| formula | space group | functional | result |
|---|---|---|---|
| sodium thallium cerium sulfide (NaTlCeS₃) | #11 | r²SCAN+rVV10 | occupation n_6s per Tl atom 1.8; occupied Tl 6s band center relative to the valence band maximum -3.77 eV; occupation n_6p per Tl atom 1.0; occupation n_5d per Ce atom 2.1; occupation n_4f per Ce atom 1.0; occupied Ce 4f band center relative to the valence band maximum -1.14 eV |
| strontium tantalum oxide (Sr₄Ta₂O₉) | #176 | DFT (r2SCAN) | occupation n_5d per Ta atom 2.4; occupied Ta 5d band center relative to the valence band maximum -2.97 eV; occupation n_2p per O atom 5.1; occupied O 2p band center relative to the valence band maximum -1.58 eV |
| CaLaCrVO₆ | #7 | r²SCAN+U | occupation n_3d per V atom 2.9; occupied V 3d band center relative to the valence band maximum -3.71 eV; occupation n_2p per O atom 5.0; occupied O 2p band center relative to the valence band maximum -3.63 eV |
| Pd4PtAg | Fddd | DFT (r2SCAN) | occupation n_4d per Pd atom 9.3; EF-referenced center of mass of the occupied Pd 4d partial DOS -2.44 eV; occupation n_5d per Pt atom 9.0; EF-referenced center of mass of the occupied Pt 5d partial DOS -2.86 eV; occupation n_4d per Ag atom 9.8; EF-referenced center of mass of the occupied Ag 4d partial DOS -4.20 eV |
| intermetallic La₂In₈Al | #123 | DFT (r2SCAN) | occupation n_5p per In atom 1.8; EF-referenced center of mass of the occupied In 5p partial DOS -2.86 eV; occupation n_3p per Al atom 2.1; EF-referenced center of mass of the occupied Al 3p partial DOS -4.21 eV |
| intermetallic HfFeCo | #74 | DFT (r2SCAN) | occupation n_5d per Hf atom 3.2; EF-referenced center of mass of the occupied Hf 5d partial DOS -2.64 eV; occupation n_3d per Fe atom 6.7; EF-referenced center of mass of the occupied Fe 3d partial DOS -2.83 eV; occupation n_3d per Co atom 7.8; EF-referenced center of mass of the occupied Co 3d partial DOS -2.39 eV |
| yttrium manganese indium sulfide (YMnInS₃) | #63 | DFT (r2SCAN) | occupation n_3p per S atom 4.8; occupied S 3p band center relative to the valence band maximum -2.69 eV |
| CsVPS₅ | #2 | r²SCAN+rVV10 | occupation n_5p per Cs atom 6.0; occupied Cs 5p band center relative to the valence band maximum -8.04 eV; occupation n_3d per V atom 3.7; occupied V 3d band center relative to the valence band maximum -2.64 eV; occupation n_3p per P atom 2.8; occupation n_3p per S atom 4.6 |